DFT results

α-cristobalite SiO2(101) with 4.9 single silanols per nm², Mo atom (in Cl3HMo; bonded to H and 3 Cl, and to O of the surface) of the adsorbed product of the step O-MoCl4* + AlHMe2 → O-MoHCl3* + AlMe2Cl (earlier: MoCl5 binds at O-H and loses Cl as HCl), coverage 0.61 per nm² by PBEsol ΔSCF on r2SCAN+rVV10 geometries (remark: its lab check passed, but had no case like this; its calibration, in a metal, may not carry over; the product may have lower forms; less sure, as electrons probably drifted into a level that the hole pulls down; about the mean of a spin-split line; functionals disagree widely; less sure for a transition metal in a compound) → Mo 3d5/2 binding energy (referenced to the vacuum level of the adsorbate-free surface, calibrated to one measured line) 237.44 eV
monoclinic HfO2 (space group P21/c), complex of La at the Hf position and a H interstitial defect (La_Hf–H_i), total magnetic moment 0 μB for q = 0 and 1 μB for q = -1 by r²SCAN (remark: one charge is never the lowest (negative U); one charge would lose its carrier to a band; the host also self-traps holes; such energies were too low in their lab check) → photon energy of vertical emission on hole capture at charge -1, if radiative 3.92 eV
gas-phase reaction ZnBr → Zn + Br by r2SCAN-D4//PBE0-D3(BJ) → BDE_298 184.5 kJ/mol
amorphous InGaZnO4 quenched at 270 K/ps, O atom (bonded to 2 In and 2 Ga; to 2 In, 1 Ga and 1 Zn without the defect; 3.61 Å from the defect) at interstitial H (charge -1; as H on metal; nearest metals Zn at 1.7 Å, In at 1.8 Å, Zn at 2.9 Å, Ga at 3.2 Å and In at 3.4 Å) by LAK on r2SCAN geometries (remark: such values missed their lab check; a learned potential made the glass; usually not the lowest form at this charge; includes a lasting rearrangement of the glass) → ¹⁷O quadrupole coupling constant (C_Q) 1.46 MHz
c-In2O3, B interstitial defect (B_i), chemical potentials referenced to the elemental phases by HSE (remark: a lower state may be missing; not checked against measurements) → formation energy (E_F = E_g/2) -4.62 eV, preferred defect charge q with the electron chemical potential at mid-gap 3 e, defect formation energy of the +3 charge state for E_F at the valence band edge -8.53 eV
bare, unpassivated (110) RuAl, surface Ru atom (bonded to 6 Al and 4 Ru, and to F of the adsorbate; level with the adsorbate-free surface's top heavy atom; one of 3 alike) beside reacted SF4 (split into FS (on Ru), F (on Al) and 2 × F (on Al and Ru)), at a coverage of 1.00/nm² by RPBE ΔSCF on r2SCAN+rVV10 geometries (remark: its lab check passed, but had no case like this; other products may be lower) → Ru 3d5/2 BE shift from the substrate signal -0.19 eV
clean GaN(11-20), reaction Al (adatom) + Ga (top layer) → Al (top layer) + Ga (adatom) (an adatom's exchange into the top layer), 1.14 nm² cell by RPBE//r2SCAN+rVV10 (remark: not checked against measurements) → ΔE_rxn -1.70 eV
interstitial Co in amorphous HfO2, charge q = 0, average of all cells by r²SCAN (remark: not checked against measurements; a learned potential made the glass; a lower path may be missing) → activation barrier for moving 10 Å from the ground-state site 1.94 eV
aqueous reaction Si(NH2)2F-NHSiH3 + HF + H3O⁺ (Si–N cleavage, silicon nitride cluster model), 1 M pre-complexed etchant, +3 explicit H2O, associative route by r2SCAN-D4/SMD//B3LYP-D4 (remark: this method missed its lab check) → Gibbs free energy of the reactant complex relative to the separated reactants at 25 °C -14.1 kJ/mol, G(TS1) − ΣG(isolated reactants) at 25 °C (Si–F bond formation and 3 H transfers) -7.2 kJ/mol, relative Gibbs energy of intermediate 1 (adduct, 25 °C, separated reactants = 0) -92.2 kJ/mol, ΔG(separated reactants → transition state 2) for forming the Si–O bond at 25 °C -79.1 kJ/mol, ΔG(separated reactants → adduct Int2) at 25 °C -111.6 kJ/mol, ΔG(INT3, adduct) vs. separated reactants at 25 °C -101.4 kJ/mol
interstitial H atom in the vicinity of the a-SiO2/a-InGaZnO4 interface, on the a-InGaZnO4 side, 6.0 Å from interface 2, bonds: 1 O at charge +1, 1 In and 1 Zn at charge -1 by HSE (remark: one site in one model; one charge is only metastable; not converged with the cell's size; this method missed its lab check; includes rebonding) → 1D configuration coordinate offset ΔQ, charge states +1/-1 16.4 amu^½ Å
ion-pair process e⁻ + Mo(C2H4)(CO) → [Mo(C2H4)]⁻ + [CO]⁺ + e⁻ (gas phase) by r2SCAN-D4//ωB97X-D3(BJ) (remark: not checked against measurements; a ground state's spin is unsure) → thermochemical threshold E_th(0 K) 14.89 eV
single Ni adatom on H-terminated Si(111) (one H per surface Si atom) by rev-vdW-DF2 (remark: the same calculation in r2SCAN+rVV10 missed its lab check on metal adatoms; the adatom is metastable, as it's lower once it enters or rearranges the surface; it lies within the top layers, so is no ordinary adatom; the program warned about an electronic state) → ΔE_ads from the free atom (negative = exothermic) -4.002 eV
4H-SiC, Cd at the Si position (Cd_Si), 4H, hexagonal silicon site, -2 charge state, electron-phonon scattering neglected, isotropic average by HSE06 (partly with r2SCAN force constants) + T-matrix and Boltzmann transport (remark: the same calculation in r2SCAN missed its lab check on dopants that give free carriers; the defect's scattering is probably a little low; from a small supercell, whose images affect the defect strongly) → κ_ph (T = 300 K, n_def = 1 × 10¹⁷ cm⁻³) 464 W m-1 K-1, lattice thermal conductivity κ_L (300 K, 1e18 defects/cm³) 426 W m-1 K-1, phonon contribution to the thermal conductivity at room temperature with 1 × 10¹⁹ defects per cm³ 329 W m-1 K-1, κ_L at room temperature with 1 × 10²⁰ defects/cm³ 168 W m-1 K-1
Ga–Sb bond cleavage in GaCl2(H2O)-SbH2 (a cluster model of GaSb) by HCl in aqueous solution, 1 M pre-complexed etchant, +3 explicit H2O, new metal-ligand bond forms first by PBE0-D3(BJ)/SMD//B3LYP-D4 (remark: this method missed its lab check; includes the metal's uptake of water; the metal may hold too few waters) → ΔG of the product complex vs. separated reactants (25 °C) -7.4 kJ/mol
diamond (C), Ca on a lattice site (Ca_C), -2 charge state, 1 × 10²⁰ defects per cm³, excluding phonon scattering by free carriers by PBEsol (partly with r2SCAN force constants) + T-matrix and Boltzmann transport (remark: the same calculation in r2SCAN missed its lab check on dopants that give free carriers; from a small supercell, whose images affect the defect strongly) → phonon thermal conductivity at room temperature with the defect's mass mismatch but unchanged force constants 821 W m-1 K-1, lattice thermal conductivity at room temperature with defect scattering from force-constant changes only 513 W m-1 K-1
α-AlF3 (space group R-3c), interstitial W by r²SCAN (remark: this charge state isn't settled) → nearest-neighbor W-F distance (charge state -1) 2.04 angstrom, nearest-neighbor W-F distance (charge state -2) 1.98 angstrom
the gas-phase reaction WBr5 + SiH4 → WHBr4 + SiH3Br by transition-state theory on PBE0-D3(BJ) (remark: not checked against measurements; spin-orbit coupling is treated only roughly) → log10 of the pseudo-first-order rate constant in s⁻¹ at 100 Pa of co-reactant and 200 °C -2.8, log10 of the pseudo-first-order rate constant in s⁻¹ at 100 Pa of co-reactant and 300 °C -1.8, log10 of the pseudo-first-order rate constant in s⁻¹ at 100 Pa of co-reactant and 400 °C -1.1
β-Si3N4, P at the N position (P_N), N site with 3 Si ligands, mean bond length 1.73 Å, net spin moment 1 μB when the charge is +1 and 0 μB when it is 0, metastable geometry at charge 0 by DD-r2SCAN (remark: one charge is never the lowest (negative U)) → mass-weighted lattice relaxation ΔQ between the +1 and 0 charge states 1.05 amu^½ Å, largest shift in atomic position between the relaxed +1 and 0 charge states 0.14 angstrom
Zr3Al (space group Pm-3m), interstitial Cl by r²SCAN → Ω_rel (supercell size: 216 sites) 26.1 Å³, shortest defect–Zr distance 2.41 angstrom
alpha-Al2O3, P at the Al position (P_Al), charge -1, spin 1/2, about C3 symmetry, nucleus: O with 3 Al at 1.84 to 1.94 Å and 1 P at 1.88 Å, 1.88 Å from the atom with the most spin, mean of 3 alike by HSE → ¹⁷O hyperfine coupling (A_xx + A_yy + A_zz)/3 3.21 MHz, A_dip(¹⁷O) (A∥ = A_iso + 2A_dip) -6.72 MHz, ¹⁷O nuclear quadrupole coupling e²Qq/h 1.94 MHz, EFG asymmetry parameter η 0.33, Voronoi spin population of the atom 0.039 electrons, local p-channel spin population (PAW-sphere projection) 0.021 electrons
Nb5N6 (space group P63/mcm), structure optimized with r2SCAN by LAK + Boltzmann transport with a constant mean free path (remark: the same calculation in r2SCAN missed its lab check; a component's sign depends on the scattering that is assumed) → ordinary Hall coefficient R_0 at 295 K in a weak field parallel to a (negative for electron-like carriers) -6.95 ×10⁻¹⁰ m³/C, weak-field ordinary Hall constant at 295 K for a c-axis field (positive if hole-like) 3.13 ×10⁻¹⁰ m³/C, direction-averaged ordinary low-field Hall coefficient R_H at 295 K (negative for electrons) -3.59 ×10⁻¹⁰ m³/C
polar orthorhombic (Pca21) ZrO2 with B on 6.25% of the cation sites and compensating vacancies on 1.56% of the O sites, stress-free, one quasi-random Zr30B2O63 cell, uniform polarization reversal through the tetragonal structure by DFT-LDA (remark: not checked against measurements; the saddle didn't fully converge; the tetragonal structure is distorted) → ferroelectric switching barrier 61.3 meV per formula unit
HF2⁻-induced splitting of Si(OH)3-N(CH3)2 (SiCN model cluster) at its Si–N bond under aqueous conditions, with 3 extra explicit water molecules and 1 M etchant, via an associative route by LC-ωPBE-D3(BJ)/SMD//B3LYP-D4 (remark: this method missed its lab check) → Gibbs free energy of the reactant complex relative to the separated reactants at 25 °C -8.3 kJ/mol, Gibbs free energy change at 25 °C from the separated reactants to transition state 1 (Si-F bond-forming step) 21.1 kJ/mol, ΔG of the adduct intermediate with respect to the separate reactants at 25 °C -38.3 kJ/mol, Gibbs free energy ΔG at 25 °C of the second transition state, in which the Si–N bond breaks and H is transferred, referenced to infinitely separated reactants -26.0 kJ/mol, ΔG of the product complex vs. separated reactants (25 °C) -67.0 kJ/mol
bare Ru(0001) slab, triisobutylaluminium adsorbed, 10 Pa gas pressure, 1.57 nm² cell by transition-state theory on r2SCAN+rVV10 → log10 of the equilibrium fractional coverage by the intact molecule at 250 °C, ignoring reactions 0.0
Hf0.5Zr0.5O2:(In,Ta) in the polar Pca2₁ phase, on 3.12% and 3.12% of cation sites respectively, zero external stress, random alloy modelled by one Hf15Zr15InTaO64 SQS by DFT-LDA (remark: not checked against measurements) → mean optical dielectric constant 5.35
clean (10-10) surface of InN, reaction Ga(CH3)3(g) → Ga(CH3)2* + CH3* (dissociative adsorption; Ga(CH3)2 goes to the N atom and CH3 to the In atom) at two bonded surface atoms (bare In and bare N), in-plane supercell area 1.61 nm² by r2SCAN+rVV10 → R(Ga-N) in the transition-state geometry, new bond 2.02 angstrom, R(C-In) in the transition-state geometry, new bond 2.81 angstrom, TS bond length of the Ga–C bond that is cleaved 2.07 angstrom, lower bound on the size of the imaginary frequency along the reaction coordinate at the TS 45 cm-1
Ge–Ge bond cleavage in the SiGe cluster model GeH(GeH3)(SiH3)-GeH3 by OH⁻ in aqueous solution, direct mechanism with no adduct intermediate, 3 additional explicit waters, etchant concentration 1 mol/L by ωB97M-V/SMD//B3LYP-D4 (remark: this method missed its lab check; ωB97M-V's barriers for Ge and SiGe are far above those from measured etch rates) → gas-phase electronic contribution to the activation free energy at 25 °C -3.4 kJ/mol, implicit solvation term in ΔG‡ (25 °C) 70.8 kJ/mol, ΔZPVE term in ΔG‡ (25 °C) -4.1 kJ/mol, thermal enthalpy part of the Gibbs energy barrier at 25 °C -0.8 kJ/mol, entropy term (-TΔS) of the free energy barrier at 25 °C 53.1 kJ/mol
Si0.5Ge0.5(100)-(2×1) with one H per dimer atom, etch step (*Ge)2(*SiH)GeF + HF(g) → (*Ge)2GeF2 + *SiH2 (HF breaking the Ge-Si dimer bond), 1.22 nm² slab cell by r2SCAN+rVV10 (remark: one random arrangement of the alloy) → ZPE(TS) − ZPE(adsorbed state) -0.10 eV, zero-point correction to the apparent activation barrier, measured from the separated reactants -0.02 eV, ZPE correction to E_ads before reaction 0.08 eV, zero-point energy correction to the reaction energy, from separated reactants to product 0.02 eV
Hf0.5Zr0.5O2 in the antipolar Pbca structure with a cation-site Ce doping level of 6.25%, Hf15Zr15Ce2O64 SQS supercell, one configuration, matched to the polar phase's (111) plane at +3% biaxial strain, own lowest-energy orientation by r2SCAN+rVV10 (remark: not checked against measurements) → smallest of the three pseudocubic lattice parameters 5.121 angstrom, length of the middle pseudocubic axis 5.146 angstrom, longest pseudocubic lattice parameter 5.320 angstrom
alpha-GeSe (space group Pnma), Ti at the Ge position (Ti_Ge) by r2SCAN+rVV10 (remark: the spin is unsure) → on-site magnetic moment of Ti in the -2 charge state, integrated over the PAW sphere 1.27 Bohr magnetons
fcc Cu Σ9 (221)[1-10] symmetrical tilt grain boundary containing Ag, 1.3 at/nm² of solute by GGA-PBEsol (remark: the same calculation in r2SCAN missed its lab check) → energy change on moving the solute from its most stable bulk Cu site to the most stable segregation site (negative if bound) -0.22 eV
gas-phase reaction SiMe(OH)3 → Si(OH)3 + Me by a collision-limit estimate on ωB97M-V//PBE0-D3(BJ) (remark: not checked against measurements) → log10(k∞,max/s⁻¹) at 200 °C -27.5, log10(k∞,max/s⁻¹) at 300 °C -19.6, log10(k∞,max/s⁻¹) at 400 °C -14.0